First-principles data

According to r2SCAN+rVV10, an M-phase (P21/c) Hf0.5Zr0.5O2 (-111) film with 2 layers of metal ions and vacuum on both sides (alternating Hf and Zr planes, 4 O per surface per 44 Å² cell replaced by 2 F each) (remark: not checked against measurements; it may have no barrier to the lower form; only metastable) has a mean bond length in cation layer 1 (counted from the face with the higher vacuum level) of 2.092 Å and a mean bond length in cation layer 2 (counted from the face with the higher vacuum level) of 2.089 Å.
At the r2SCAN+rVV10 level, an M-phase (P21/c) ZrO2 (010) film with 5 layers of metal ions and vacuum on both sides (no adsorbates) (remark: not checked against measurements; it may have no barrier to the lower form; only metastable) shows a mean bond length in cation layer 1 (counted from the face with the higher vacuum level) of 2.092 Å, a mean bond length in cation layer 2 (counted from the face with the higher vacuum level) of 2.146 Å, a mean bond length in cation layer 3 (counted from the face with the higher vacuum level) of 2.141 Å, a mean bond length in cation layer 4 (counted from the face with the higher vacuum level) of 2.149 Å and a mean bond length in cation layer 5 (counted from the face with the higher vacuum level) of 2.068 Å.
At the r2SCAN+rVV10 level, a substrate-free HfO2 film with a thickness of 8 cation layers, cut parallel to the (101) plane of the polar Pca21 crystal (polar axis ∥ c, 1×2 cell (73 Å²), F⁻ added on the (+) face and O→F substitution on the (−) face, 3 each per cell) (remark: not checked against measurements) shows a mean bond length in cation layer 1 (counted from the polarization's positive face) of 2.055 Å, a mean bond length in cation layer 2 (counted from the polarization's positive face) of 2.140 Å, a mean bond length in cation layer 3 (counted from the polarization's positive face) of 2.135 Å, a mean bond length in cation layer 4 (counted from the polarization's positive face) of 2.143 Å, a mean bond length in cation layer 5 (counted from the polarization's positive face) of 2.130 Å and a mean bond length in cation layer 6 (counted from the polarization's positive face) of 2.126 Å.